Computed values

compound, space group, system, functional, remark, "adsorption energy per H atom (against ½ H2, negative if bound, without zero-point energy) [eV]"
NbAs, "I4_1md, #109", "unsupported 2.95-nm-thick nanosheet with (001) faces, made, 20 atomic layers, unlike faces with the top one Nb-terminated, with 8.3 H atoms/nm² adsorbed in an ordered layer on the top face", PBEsol on rescaled r2SCAN geometries, not checked against measurements, -0.91
Os, "P6_3/mmc, #194", "unsupported 0.65-nm-thick nanosheet with (0001) faces, made, 3 atomic layers, with 7.7 H atoms/nm² adsorbed in an ordered layer on the top face", PBEsol on rescaled r2SCAN geometries, not checked against measurements, -0.61
TiSi2, "Fddd, #70", "unsupported 1.24-nm-thick nanosheet with (010) faces, made, with a the shortest axis and c the longest, 18 atomic layers, both faces Si-terminated and cut 0.72 Å above the next Ti layer, with 4.9 H atoms/nm² adsorbed in an ordered layer on the top face", PBEsol on rescaled r2SCAN geometries, not checked against measurements, -0.46